Calculated properties

Co (P63/mmc), Sb on Co's site at the basal ⟨a⟩ edge dislocation, Burgers vector 1/3⟨11-20⟩, line along ⟨1-100⟩, glide plane (0001), one defect per 8.7 Å of line by RPBE -> shortest interatomic distance to Sb at the core 2.54 angstrom, Löwdin charge on Sb at the dislocation core -0.37 e, Hirshfeld μ(Sb), core site 0.08 μB, core-centre distance of the minimum-energy site 3.1 angstrom, excess Voronoi volume of its most stable site in the clean dislocation core 6.3 %